{"formula": "amorphous Al2O3 film surface with an areal OH density of 7.2/nm²", "case": "CF3C2H4SH adsorbed, 1.11 nm² cell, gas at 10 Pa", "xc": "transition-state theory on HSE06-D3(BJ)//r2SCAN+rVV10", "remark": "not checked against measurements; one patch of a glass that a learned potential made; the slab has a lower form", "log10 of the equilibrium fractional coverage by the intact molecule, ignoring reactions (250 °C)": -5.4}
{"formula": "W in place of one Ir atom 2.2 Å below the stepped Ir(211) surface", "xc": "rev-vdW-DF2", "remark": "this method missed its lab check on pure metals", "substitution energy (W taken from solid W, Ir returned to solid Ir) [eV]": -1.42, "segregation energy (from the like site 4.6 Å deep, negative if this site is favored) [eV]": -0.34}
{"formula": "Si–O bond cleavage in Si(OSiH3)2F-OSiH3 (SiO2 cluster model) by HF with acetic acid in aqueous solution", "case": "3 further explicit waters, etchant at 1 mol/L, its parts already together, associative path", "xc": "PBE0-D3(BJ)/SMD//B3LYP-D4", "remark": "this method missed its lab check; in ωB97M-V/SMD it lies below a neighboring minimum, so is no barrier from that side", "Gibbs energy of the second transition state relative to the separated reactants (H transfer, 25 °C) [kJ/mol]": 40.7, "Gibbs energy of the third transition state relative to the separated reactants (Si-O breaks, 25 °C) [kJ/mol]": 49.5}
{"formula": "SiH2CH3/Mo(110)", "xc": "RPBE//rev-vdW-DF2", "remark": "the same calculation in rev-vdW-DF2 missed its lab check", "formation energy (against CH4(g), SiH4(g) and H2(g)) [eV]": -1.31}
{"formula": "O vacancy in the vicinity of the a-InGaZnO4/a-SiO2 interface (model no. 2)", "case": "1.8 Å into the amorphous SiO2 from interface 1, total charge +1, reaction: among the atoms of Si-H-Si, a step that breaks In-O, In-O, Zn-O, O-Si and Si-H and forms In-O, In-O, Si-Si and O-H", "xc": "hybrid DFT (HSE06)", "remark": "one path at one site in one model; a more direct path may be much lower; more than one step, with one saddle converged; the products have a lower arrangement; not checked against measurements", "reverse barrier [eV]": 1.71}
{"formula": "OH⁻ attack on a Si(OSiH3)(OH)2-OSiH3 cluster representing SiO2 with Si–O bond rupture in aqueous medium", "case": "3 further explicit waters, etchant at 1 mol/L, associative path", "xc": "r2SCAN-D4/SMD//B3LYP-D4", "remark": "this method missed its lab check; the change with temperature is unreliable", "log10 of the Eyring rate per bond in s⁻¹ (80 °C, 1 mol/L of etchant)": 4.6}
{"formula": "TeBr2⁺ + O dissociation pathway of isolated TeOBr2⁺", "xc": "ωB97M-V//ωB97X-D3(BJ)", "remark": "not checked against measurements", "dissociation energy at 0 K [eV]": 2.08}
{"formula": "short-circuited Pd(111)/Pca2_1-ZrO2(001)/Pd(111) heterostructure", "case": "8 cation planes thick, fcc Pd strained to fit the film, abrupt single-domain model, polarization counted from cubic fluorite", "xc": "spin-polarized r2SCAN+rVV10 on geometries relaxed without spin", "remark": "the same calculation in r2SCAN+rVV10 missed its lab check; the electrode is strained by up to 5.9%; includes any change in the interface's bonding", "change in the electron barrier on polarization switching (pointing away from the electrode minus toward it) [eV]": -0.31}
{"formula": "Ru", "sg": "P63/mmc, no. 194", "case": "(0001) cleavage through a layer of substitutional Si on Ru sites, 3.95 Si per nm² or 1 per 4 primitive cells of the plane, neutral cell, cut between atomic planes 2.13 Å apart", "xc": "DFT (r2SCAN)", "remark": "this method missed its lab check", "change in the relaxed work of separation per Si atom (its segregation energy from the crystal to the new surface, negative if it embrittles) [eV]": -1.00, "relative change in the relaxed work of separation (from the pure crystal's) [%]": -11.1}
{"formula": "hydroxylated monoclinic ZrO2(-111), with 4.5 bridging OH per nm²", "case": "reaction O-H* + HfCp(NMe2)3 → O-Hf(NMe2)3* + CpH (HfCp(NMe2)3 = (cyclopentadienyl)tris(dimethylamido)hafnium), 1.33 nm² cell", "xc": "r2SCAN+rVV10", "remark": "other bonds change too", "length of the new Hf-O bond in the product [Å]": 1.91}
{"formula": "Nb-N scission by HF2⁻ at an oxidized Nb nitride surface (aqueous, cluster model NbO(OH)2-NHNbO(OH)2)", "case": "3 further explicit waters, etchant at 1 mol/L, a path on which the metal first binds the new group", "xc": "r2SCAN-D4/SMD//B3LYP-D4", "remark": "this method missed its lab check; the change with temperature is unreliable; the metal has fewer neighbors than in many solids, so may react far more easily than its film; the metal may hold too few waters; ωB97M-V's barriers on metals are below measured ones; forms with a further bridge, which can be much lower, were left out", "log10 of the Eyring rate per bond in s⁻¹ (80 °C, 1 mol/L of etchant)": 8.5}
{"formula": "the reaction CH3C(NH)NH2* → CH3C(N)NH2* + H* on Co(0001)", "xc": "optB88-vdW//rev-vdW-DF2", "remark": "the same calculation in rev-vdW-DF2 missed its lab check", "activation barrier from the adsorbed reactant [eV]": 0.82, "energy of the transition state relative to the gas-phase reactant [eV]": -0.65}
{"formula": "a-In–Ga–Zn–O with cation ratio In:Ga:Zn = 3:1:1", "case": "O atom (bonded to 1 In and 3 Zn; 2.66 Å from the defect) at an O vacancy holding one H (charge +1; as H on metal; the missing O was bonded to 1 In and 3 Zn; nearest metals In at 2.0 Å, Zn at 2.1 Å, Zn at 2.2 Å, Zn at 2.7 Å and Zn at 3.2 Å)", "xc": "HSE06 on r2SCAN geometries", "remark": "such values missed their lab check; a learned potential made the glass", "quadrupole coupling C_Q of ¹⁷O [MHz]": 1.89}
{"formula": "β-Si3N4", "sg": "P63/m, no. 176", "case": "N-site vacancy (VN), charge -2, spin 1/2, on the N site with 3 Si at a mean 1.74 Å, about Cs symmetry, nucleus: Si with 4 N at 1.71 to 1.75 Å, 5.19 Å from the atom with the most spin, mean of 2 alike", "xc": "r2SCAN on HSE06 geometries", "remark": "the isotropic part lacks core polarization", "isotropic ²⁹Si hyperfine coupling a [MHz]": -59.6, "axial ²⁹Si hyperfine coupling b (A∥ = a + 2b) [MHz]": -2.71}
{"formula": "gas-phase reaction BCl2(O2CH) → BCl2 + O2CH", "xc": "a collision-limit estimate on r2SCAN-D4//PBE0-D3(BJ)", "remark": "not checked against measurements", "log10 of an upper bound on the high-pressure rate constant in s⁻¹ (200 °C)": -34.8, "log10 of an upper bound on the high-pressure rate constant in s⁻¹ (300 °C)": -25.5, "log10 of an upper bound on the high-pressure rate constant in s⁻¹ (400 °C)": -18.9}
{"formula": "InGaZnO4", "sg": "P2/m", "case": "Mg on Zn's site next to interstitial H, Ga and Zn ordered in rows, charge +1, C1 symmetry, local vibrational mode: the 3rd highest of 3, a bend or wag of H across its bond to O", "xc": "DFT (r2SCAN)", "remark": "may lie within the host's longitudinal optical band", "share of the mode's kinetic energy (on the defect's H)": 0.65, "share of the mode's kinetic energy (on an O 0.97 Å from the defect's H)": 0.04, "share of the mode's kinetic energy (on a nearby O)": 0.03, "share of the mode's kinetic energy (on a nearby Mg)": 0.03}
{"formula": "HCl adsorbed on hydroxylated β-Ga2O3(010), with 5.8 terminal OH and 5.8 bridging OH per nm²", "case": "coverage 0.73 per nm², intact", "xc": "RPA@PBEsol//r2SCAN+rVV10", "remark": "not checked against measurements; at best metastable, as a reacted form is lower in r2SCAN+rVV10", "adsorption energy (negative if bound) [eV]": -0.31}
{"formula": "freestanding Hf0.5Zr0.5O2 membrane with (111) faces and 8 cation layers, derived from the monoclinic P21/c polymorph", "case": "Hf and Zr in alternate planes, in-plane lattice relaxed, with areas as cut, bare", "xc": "r2SCAN+rVV10", "remark": "not checked against measurements; the k-mesh can miss a band edge", "ionisation energy (face with the higher vacuum level) [eV]": 7.20, "ionisation energy (face with the lower vacuum level) [eV]": 7.17, "electron affinity (face with the higher vacuum level) [eV]": 3.02, "electron affinity (face with the lower vacuum level) [eV]": 2.99, "calculated band gap (counting any surface states) [eV]": 4.2}
{"formula": "Na atom adsorbed on the surface of a freestanding 1T-SnS2 monolayer", "xc": "hybrid DFT (HSE06)", "remark": "depends on the cell's size; not checked against measurements", "formation energy when neutral (from bcc Na) [eV]": -1.06}
{"formula": "gas-phase reaction GeCl3(OEt) → GeCl2(OEt) + Cl", "xc": "a collision-limit estimate on r2SCAN-D4//PBE0-D3(BJ)", "remark": "not checked against measurements", "log10 of an upper bound on the high-pressure rate constant in s⁻¹ (200 °C)": -23.1, "log10 of an upper bound on the high-pressure rate constant in s⁻¹ (300 °C)": -16.1, "log10 of an upper bound on the high-pressure rate constant in s⁻¹ (400 °C)": -11.1}
{"formula": "a-In–Ga–Zn–O with cation ratio In:Ga:Zn = 1:1:2", "case": "O atom (neighbours Zn at 1.97 Å (which has 4 O), Zn at 2.01 Å (3 O), Zn at 2.03 Å (4 O), In at 2.17 Å (6 O); 3.1 Å from the defect) at an O vacancy (charge 0; the missing O was bonded to 1 Ga and 2 Zn; nearest metals Ga at 1.5 Å, Zn at 1.6 Å, Zn at 2.0 Å, Zn at 3.5 Å and Zn at 3.6 Å), 1 eV broadening, energy scale calibrated to ZnO's measured peak", "xc": "LAK with a full core hole on r2SCAN geometries", "remark": "such values missed their lab check; a learned potential made the glass", "onset of the O K-edge absorption (where the cross-section reaches 0.25 Mb) [eV]": 531.80, "centroid of the O K-edge absorption (over 528 to 548 eV) [eV]": 538.42, "peak energy of the O K-edge absorption (1st of 3 peaks) [eV]": 534.1, "peak energy of the O K-edge absorption (2nd of 3 peaks) [eV]": 538.4, "peak energy of the O K-edge absorption (3rd of 3 peaks) [eV]": 541.9}
{"formula": "antipolar orthorhombic (Pbca) Hf0.5Zr0.5O2 where Si occupies 6.25% of the cation sites and uncompensated vacancies occupy 3.12% of the O sites", "case": "stress-free, one quasi-random Hf15Zr15Si2O62 cell", "xc": "HSE06 on r2SCAN+rVV10 geometries", "remark": "not checked against measurements; the polar phase is strongly distorted", "highest filled level relative to the polar Pca21 phase's (aligned at the anions) [eV]": -0.31, "lowest empty level relative to the polar Pca21 phase's (aligned at the anions) [eV]": -0.15}
{"formula": "reaction of adsorbed Al(N(CH3)2)2 with adsorbed TiF4 to form adsorbed Al(N(CH3)2)2F and TiF3 on the Al-terminated (110) surface of γ-TiAl", "xc": "rev-vdW-DF2", "remark": "this method missed its lab check", "activation barrier from the separately adsorbed reactants [eV]": 0.45}
{"formula": "gas-phase dissociative attachment (e + V(NH2)3 → NH2 + V(NH2)2⁻)", "xc": "B2GP-PLYP-D3(BJ)//ωB97X-D3(BJ)", "remark": "not checked against measurements; a ground state's spin is unsure", "thermochemical threshold energy at 0 K [eV]": 3.17}
{"formula": "stack of monoclinic HfO2(010) between Pt(111) electrodes", "case": "interface 2", "xc": "LAK", "remark": "one small model of the interface; run without spin; the same calculation in HSE06 failed its lab check", "electron barrier from the Fermi level to the oxide's CBM [eV]": 2.23}
{"formula": "reaction Al(acac)(CH3)2* → Al(CH3)2* + acac* on Rh(111)", "case": "acac: acetylacetonate", "xc": "harmonic transition-state theory on RPBE//rev-vdW-DF2", "log10 of the backward rate constant in s⁻¹ (300 °C, per site at unit coverages)": 10.4, "log10 of the reaction probability per collision from the gas (300 °C)": -18.3}
{"formula": "α-quartz SiO2", "case": "N–Mg defect pair (NO–MgSi), charge 0, spin 1/2, about C1 symmetry", "xc": "DD-PBE0 on HSE06 geometries", "net spin on all the Mg atoms [electrons]": 0.00, "net spin on all the N atoms [electrons]": 0.75, "net spin on all the O atoms [electrons]": 0.23, "net spin on all the Si atoms [electrons]": 0.02}
{"formula": "c-BN", "case": "O dopant on a N site (ON), charge +1, no free-carrier scattering, 1e20 defects/cm³, 300 K, relaxation-time approximation", "xc": "r2SCAN + T-matrix and Boltzmann transport", "remark": "this method missed its lab check on dopants that give free carriers; the defect's scattering is probably a little low", "phonon frequency (below which 50% of the heat is carried) [THz]": 9.0, "phonon mean free path (below which 50% of the heat is carried) [nm]": 370}
{"formula": "hydroxylated (0001) surface of wurtzite ZnO with 5.6 bridging OH groups per nm²", "case": "reaction MoO2Cl2 → MoO2Cl* + Cl*, 1.08 nm² cell", "xc": "rev-vdW-DF2//r2SCAN+rVV10", "remark": "not checked against measurements; other bonds change too; the polar slab has an unscreened field", "reaction energy (from the separated reactants to the adsorbed products) [eV]": -3.13}
{"formula": "bond-breaking step that turns adsorbed CH2CHCCH into adsorbed CHCHCCH plus hydrogen adatom on Co/Si-terminated CoSi2(110)", "xc": "optB88-vdW//rev-vdW-DF2", "remark": "the same calculation in rev-vdW-DF2 missed its lab check", "activation barrier from the adsorbed reactant [eV]": 0.83, "energy of the transition state relative to the gas-phase reactant [eV]": -1.90}
{"formula": "O vacancy near the amorphous HfO2/amorphous InGaZn4O7 interface", "case": "5.5 Å into the amorphous InGaZn4O7 from interface 1, at a site bonded to 1 In + 3 Zn, Fermi level at the VBM of amorphous InGaZn4O7, against O2 molecules", "xc": "hybrid DFT (HSE06)", "remark": "one site in one model; a nearby site is lower; a lower state of another sort isn't counted; not converged with the cell's size; a lower structure may be missing; not checked against measurements", "formation energy (charge +2) [eV]": -1.20}
{"formula": "adlayer of tmeda on Ni-terminated δ-Ni2Si(100) (axes b < a < c)", "case": "1.57 nm² cell, tmeda: tetramethylethylenediamine", "xc": "optB88-vdW//rev-vdW-DF2", "remark": "not checked against measurements", "mean adsorption energy per adsorbate (negative if bound) (0.6 per nm²) [eV]": -2.61, "mean adsorption energy per adsorbate (negative if bound) (1.3 per nm²) [eV]": -2.49, "mean adsorption energy per adsorbate (negative if bound) (1.9 per nm²) [eV]": -1.81, "mean adsorption energy per adsorbate (negative if bound) (2.5 per nm²) [eV]": -1.52}